First-principles data

formula, space group, case, method, remark, specific surface energy [J/m2]
La3CuSnS7, P63, (0001) surface, r2SCAN, may be polar, 0.7